Calculated properties

| formula | space group | functional | result |
|---|---|---|---|
| SrPd2SnBi | P4/nmm | r2SCAN | ħω_p 4.84 eV; Fermi velocity vF (rms) 6.69 ×10⁵ m/s; λ × ρ0 14.5 ×10⁻¹⁶ Ω m²; ωp,min 3.93 eV; plasma frequency along the direction where it is highest 5.24 eV; ρ × λ (best axis) 12.6 ×10⁻¹⁶ Ω m² |
| C15 CaNi₂ | Fd3̄m, #227 | r2SCAN | ħω_p 3.24 eV; Fermi velocity vF (rms) 2.88 ×10⁵ m/s; λ × ρ0 14.9 ×10⁻¹⁶ Ω m²; spin polarization P of the electric current 10 % |
| YPd₃Pt₂ | R3̄m, #166 | r2SCAN | ħω_p 4.06 eV; Fermi velocity vF (rms) 4.14 ×10⁵ m/s; λ × ρ0 14.3 ×10⁻¹⁶ Ω m²; ωp,min 2.85 eV; plasma frequency along the direction where it is highest 4.55 eV; ρ × λ (best axis) 11.7 ×10⁻¹⁶ Ω m² |
| Zr₂MnRh | P4/mmm, #123 | r2SCAN | ħω_p 5.44 eV; Fermi velocity vF (rms) 4.73 ×10⁵ m/s; λ × ρ0 8.54 ×10⁻¹⁶ Ω m²; ωp,min 5.38 eV; plasma frequency along the direction where it is highest 5.56 eV; ρ × λ (best axis) 7.98 ×10⁻¹⁶ Ω m² |
| γ′-Fe₃PdN | - | r2SCAN | ħω_p 3.47 eV; Fermi velocity vF (rms) 2.84 ×10⁵ m/s; λ × ρ0 12.5 ×10⁻¹⁶ Ω m²; spin polarization P of the electric current -31 % |
| Zr₄C₃Sb | P6₃/mmc, #194 | r2SCAN | ħω_p 4.14 eV; Fermi velocity vF (rms) 6.76 ×10⁵ m/s; λ × ρ0 20.6 ×10⁻¹⁶ Ω m²; ωp,min 2.75 eV; plasma frequency along the direction where it is highest 4.68 eV; ρ × λ (best axis) 16.6 ×10⁻¹⁶ Ω m² |
| La2PtSi3 | P6/mmm | r2SCAN | ħω_p 2.98 eV; Fermi velocity vF (rms) 3.95 ×10⁵ m/s; λ × ρ0 22.6 ×10⁻¹⁶ Ω m²; ωp,min 2.91 eV; plasma frequency along the direction where it is highest 3.12 eV; ρ × λ (best axis) 20.4 ×10⁻¹⁶ Ω m² |
| SrNi₂AsP | I4mm, #107 | r2SCAN | ħω_p 4.61 eV; Fermi velocity vF (rms) 4.84 ×10⁵ m/s; λ × ρ0 11.5 ×10⁻¹⁶ Ω m²; ωp,min 2.90 eV; plasma frequency along the direction where it is highest 5.27 eV; ρ × λ (best axis) 8.92 ×10⁻¹⁶ Ω m² |
| Mg₂CuAu | Fm3̄m, #225 | r2SCAN | ħω_p 8.40 eV; Fermi velocity vF (rms) 12.9 ×10⁵ m/s; λ × ρ0 9.12 ×10⁻¹⁶ Ω m² |
| Hf₂VAl₃ | P6₃/mmc, #194 | r2SCAN | ħω_p 1.67 eV; Fermi velocity vF (rms) 2.74 ×10⁵ m/s; λ × ρ0 65.9 ×10⁻¹⁶ Ω m²; ωp,min 1.56 eV; plasma frequency along the direction where it is highest 1.87 eV; ρ × λ (best axis) 50.2 ×10⁻¹⁶ Ω m² |
| NbMnNiPt | Pmmm | r2SCAN | ħω_p 3.90 eV; Fermi velocity vF (rms) 5.21 ×10⁵ m/s; λ × ρ0 19.0 ×10⁻¹⁶ Ω m²; ωp,min 3.43 eV; plasma frequency along the direction where it is highest 4.26 eV; ρ × λ (best axis) 17.1 ×10⁻¹⁶ Ω m² |
| Ca₂RhZn₆ | P3̄m1, #164 | r2SCAN | ħω_p 4.68 eV; Fermi velocity vF (rms) 6.42 ×10⁵ m/s; λ × ρ0 15.3 ×10⁻¹⁶ Ω m²; ωp,min 4.67 eV; plasma frequency along the direction where it is highest 4.71 eV; ρ × λ (best axis) 15.1 ×10⁻¹⁶ Ω m² |
| CaFeCoC2 | I-4m2 | r2SCAN | ħω_p 3.70 eV; Fermi velocity vF (rms) 3.86 ×10⁵ m/s; λ × ρ0 15.3 ×10⁻¹⁶ Ω m²; ωp,min 3.18 eV; plasma frequency along the direction where it is highest 3.94 eV; ρ × λ (best axis) 13.8 ×10⁻¹⁶ Ω m² |
| Ti₆FeRu | I4/mmm, #139 | r2SCAN | ħω_p 2.87 eV; Fermi velocity vF (rms) 2.20 ×10⁵ m/s; λ × ρ0 14.8 ×10⁻¹⁶ Ω m²; ωp,min 2.64 eV; plasma frequency along the direction where it is highest 2.98 eV; ρ × λ (best axis) 13.4 ×10⁻¹⁶ Ω m² |
| Sc₄Pt₂Zn₅ | P2/m, #10 | r2SCAN | ħω_p 3.67 eV; Fermi velocity vF (rms) 4.06 ×10⁵ m/s; λ × ρ0 16.1 ×10⁻¹⁶ Ω m²; ωp,min 3.29 eV; plasma frequency along the direction where it is highest 4.12 eV; ρ × λ (best axis) 13.8 ×10⁻¹⁶ Ω m² |
| NiRhO₂ | R3̄m, #166 | r2SCAN+U | ħω_p 5.37 eV; Fermi velocity vF (rms) 5.61 ×10⁵ m/s; λ × ρ0 10.9 ×10⁻¹⁶ Ω m²; ωp,min 2.82 eV; plasma frequency along the direction where it is highest 6.26 eV; ρ × λ (best axis) 8.74 ×10⁻¹⁶ Ω m² |
| La2Cu3Si | Fmmm | r2SCAN | ħω_p 2.91 eV; Fermi velocity vF (rms) 3.26 ×10⁵ m/s; λ × ρ0 21.5 ×10⁻¹⁶ Ω m²; ωp,min 2.44 eV; plasma frequency along the direction where it is highest 3.35 eV; ρ × λ (best axis) 17.6 ×10⁻¹⁶ Ω m² |
| Pd₆GeBi | P4/mmm, #123 | r2SCAN | ħω_p 3.45 eV; Fermi velocity vF (rms) 4.37 ×10⁵ m/s; λ × ρ0 19.4 ×10⁻¹⁶ Ω m²; ωp,min 3.14 eV; plasma frequency along the direction where it is highest 3.60 eV; ρ × λ (best axis) 17.6 ×10⁻¹⁶ Ω m² |
| YPd | Cmcm | r2SCAN | ħω_p 4.76 eV; Fermi velocity vF (rms) 5.49 ×10⁵ m/s; λ × ρ0 12.4 ×10⁻¹⁶ Ω m²; ωp,min 3.63 eV; plasma frequency along the direction where it is highest 5.78 eV; ρ × λ (best axis) 8.72 ×10⁻¹⁶ Ω m² |
| Sr₂PtAuP₂ | P6̄m2, #187 | r2SCAN | ħω_p 3.90 eV; Fermi velocity vF (rms) 8.44 ×10⁵ m/s; λ × ρ0 28.6 ×10⁻¹⁶ Ω m²; ωp,min 0.24 eV; plasma frequency along the direction where it is highest 4.77 eV; ρ × λ (best axis) 19.1 ×10⁻¹⁶ Ω m² |
| ScRhIn | P-62m | r2SCAN | ħω_p 3.29 eV; Fermi velocity vF (rms) 3.46 ×10⁵ m/s; λ × ρ0 17.8 ×10⁻¹⁶ Ω m²; ωp,min 3.16 eV; plasma frequency along the direction where it is highest 3.53 eV; ρ × λ (best axis) 16.7 ×10⁻¹⁶ Ω m² |
| Sc₆Pt₁₃In₄ | Im3̄m, #229 | r2SCAN | ħω_p 2.69 eV; Fermi velocity vF (rms) 3.05 ×10⁵ m/s; λ × ρ0 23.7 ×10⁻¹⁶ Ω m² |
| Au₈GaSb₂ | C2/m, #12 | r2SCAN | ħω_p 4.92 eV; Fermi velocity vF (rms) 7.24 ×10⁵ m/s; λ × ρ0 15.6 ×10⁻¹⁶ Ω m²; ωp,min 4.37 eV; plasma frequency along the direction where it is highest 5.23 eV; ρ × λ (best axis) 13.5 ×10⁻¹⁶ Ω m² |
| LaAl4 | I4/mmm | r2SCAN | ħω_p 5.03 eV; Fermi velocity vF (rms) 6.34 ×10⁵ m/s; λ × ρ0 13.6 ×10⁻¹⁶ Ω m²; ωp,min 4.89 eV; plasma frequency along the direction where it is highest 5.29 eV; ρ × λ (best axis) 11.3 ×10⁻¹⁶ Ω m² |
| GaTi₄Se₈ | R3̄m, #166 | r2SCAN | ħω_p 1.84 eV; Fermi velocity vF (rms) 2.82 ×10⁵ m/s; λ × ρ0 42.6 ×10⁻¹⁶ Ω m²; ωp,min 0.74 eV; plasma frequency along the direction where it is highest 2.19 eV; ρ × λ (best axis) 30.4 ×10⁻¹⁶ Ω m² |
| SrPdPtIn | R3m, #160 | r2SCAN | ħω_p 5.25 eV; Fermi velocity vF (rms) 7.61 ×10⁵ m/s; λ × ρ0 14.4 ×10⁻¹⁶ Ω m²; ωp,min 3.07 eV; plasma frequency along the direction where it is highest 6.05 eV; ρ × λ (best axis) 11.4 ×10⁻¹⁶ Ω m² |
| Mg₂Ag₆Sn | C2/m, #12 | r2SCAN | ħω_p 6.32 eV; Fermi velocity vF (rms) 10.7 ×10⁵ m/s; λ × ρ0 13.5 ×10⁻¹⁶ Ω m²; ωp,min 6.02 eV; plasma frequency along the direction where it is highest 6.68 eV; ρ × λ (best axis) 12.7 ×10⁻¹⁶ Ω m² |
| Sr3Pd4Al7 | C2/m | r2SCAN | ħω_p 3.58 eV; Fermi velocity vF (rms) 4.99 ×10⁵ m/s; λ × ρ0 21.2 ×10⁻¹⁶ Ω m²; ωp,min 2.75 eV; plasma frequency along the direction where it is highest 4.28 eV; ρ × λ (best axis) 15.3 ×10⁻¹⁶ Ω m² |
| WMo₂Te₂Se₂S₂ | P3m1, #156 | r2SCAN+rVV10 | ħω_p 0.31 eV; Fermi velocity vF (rms) 1.72 ×10⁵ m/s; ωp,min 0.00 eV; plasma frequency along the direction where it is highest 0.38 eV; ρ × λ (best axis) 676 ×10⁻¹⁶ Ω m² |
| Hf₂Ti₂N₃ | C2/m, #12 | r2SCAN | ħω_p 3.72 eV; Fermi velocity vF (rms) 3.85 ×10⁵ m/s; λ × ρ0 14.8 ×10⁻¹⁶ Ω m²; ωp,min 3.24 eV; plasma frequency along the direction where it is highest 4.17 eV; ρ × λ (best axis) 11.4 ×10⁻¹⁶ Ω m² |
| RhPt₃Cu | P2₁/m, #11 | r2SCAN | ħω_p 3.28 eV; Fermi velocity vF (rms) 2.21 ×10⁵ m/s; λ × ρ0 11.8 ×10⁻¹⁶ Ω m²; ωp,min 2.68 eV; plasma frequency along the direction where it is highest 4.02 eV; ρ × λ (best axis) 8.28 ×10⁻¹⁶ Ω m² |
| Ca₂IrAl | R3m, #160 | r2SCAN+rVV10 | ħω_p 3.85 eV; Fermi velocity vF (rms) 5.18 ×10⁵ m/s; λ × ρ0 18.4 ×10⁻¹⁶ Ω m²; ωp,min 3.82 eV; plasma frequency along the direction where it is highest 3.86 eV; ρ × λ (best axis) 17.3 ×10⁻¹⁶ Ω m² |